Q: What does PBE0-D3(BJ)/SMD//B3LYP-D4 give for the Si–N bond-breaking reaction between HF2⁻ and a cluster mimicking silicon nitride (Si(NH2)2(OH)-NHSiH3) under aqueous conditions (extra explicit waters: 6, etchant: 1 M, mechanism: associative) (remark: this method missed its lab check; the change with temperature is unreliable; probably overstates the barrier, as another protonated group would leave first; a lower path may exist; ωB97M-V's Si-N barriers are far below those from measured etch rates)?
A: The log10 of the Eyring rate per bond in s⁻¹ (80 °C, 1 mol/L of etchant) is 4.1.